Calculated properties

We ran DFT (PBEsol) on monoclinic cadmium magnesium zinc sulfide CdMgZnS<sub>3</sub> [Pm, no. 6] and found that its hole mass (harmonic mean over directions) is 0.510 m_e and its energy of mixing from CdZn2S3 and CdMg2S3 in the R3m structure is 4.580 meV/atom.

We ran DFT (PBEsol) on GeTiO4 [Pmmm] and found that its hole mass (harmonic mean over directions) is 1.680 m_e.

When CuAg3Zn2Si2S8 [C2] is calculated with DFT (PBEsol), the hole mass (harmonic mean over directions) is 0.690 m_e, the shear modulus (Hill average) is 24.82 GPa, the Young's modulus (Hill average) is 67.28 GPa, the highest zone-centre vibration of the computed cell is 508.7 cm⁻¹, the energy of mixing from Cu2ZnSiS4 and Ag2ZnSiS4 in the I-4 structure is 3.983 meV/atom and the Poisson's ratio (Hill average) is 0.355.

We ran DFT (PBEsol) on tetragonal GeSe<sub>4</sub>Zn<sub>2</sub> [I-42d, no. 122] and found that its hole mass (harmonic mean over directions) is 0.973 m_e.